Calculated properties

HSE run on Hf1 O8 Si3 [P3] finished: calculated E_g^dir = 6.693 eV
HSE run on hexagonal WSi2 [P6222] finished: calculated E_g^dir = 1.132 eV
GGA-PBEsol run on Ge1 Si1 [C2/m], (100) plane strained biaxially by -1.5% finished: calculated E_g^dir = 0.662 eV
GFN1-xTB (tight binding) run on S1 Se5 Ti3, nanosheet, in-plane ε_xx = ε_yy = +1.5% (remark: doubtful: the gap is so narrow that the bands may be crossed or inverted) finished: calculated E_g^dir = 0.044 eV
HSE06@PBE run on Mo4 S1 Se7, nanosheet, in-plane ε_xx = ε_yy = +1% finished: calculated E_g^dir = 1.963 eV
r²SCAN run on Ge2SnTiO6 [P4/mmm] finished: calculated E_g^dir = 2.199 eV
GGA-PBE run on wurtz-stannite AgCd2GaS4 finished: calculated E_g^dir = 1.124 eV [experiment: optical gap = 2.15 eV (orthorhombic, 300 K)]
GGA-PBE run on pyrite-type GeO2 finished: calculated E_g^dir = 1.174 eV [experiment: GeO2 (rutile, P42/mnm): band gap = 4.68 eV]
HSE run on B1 Sb1, nanosheet, in-plane ε_xx = ε_yy = +3.6% finished: calculated E_g^dir = 0.688 eV
WC run on Al4 Cd1 O7 [C2/c], +2.4% uniaxial deformation along [100], cell otherwise fixed finished: calculated E_g^dir = 2.937 eV
GGA-PBE run on O6 Pb2 Sn1 Ti1 [I4mm] finished: calculated E_g^dir = 2.681 eV
r²SCAN run on Bi1 Sb1 Te3, nanosheet finished: calculated E_g^dir = 1.186 eV